Computed values

| Crystal | Space group | System | Theory | Remark | Principal HFCC A(⁷⁵As), smallest in magnitude [MHz] | Intermediate-magnitude principal value of the ⁷⁵As hyperfine tensor [MHz] | ⁷⁵As A-tensor principal value A3 (ordered by increasing magnitude) [MHz] |
|---|---|---|---|---|---|---|---|
| C | Fd-3m | (Be_C–As_C) defect complex, charge 0, spin 1/2, about C3v symmetry, nucleus: As with 3 C at 1.80 Å and 1 Be at 1.89 Å, part of the defect and with the most spin | DFT-HSE06 | the isotropic part lacks core polarization; in a test radical the isotropic part was over 25% off the all-electron value | 1461 | 1461 | 1838 |
| zinc-blende GaAs | F-43m | (V_As–C_As) defect complex, charge +1, spin 1/2, about Cs symmetry, nucleus: As with 4 Ga at 2.45 to 2.48 Å, 2.45 Å from the atom with the most spin, mean of 2 alike | DFT-HSE06 | this charge is never the stable one; the isotropic part lacks core polarization; in a test radical the isotropic part was over 25% off the all-electron value | 14.8 | 18.2 | 44.8 |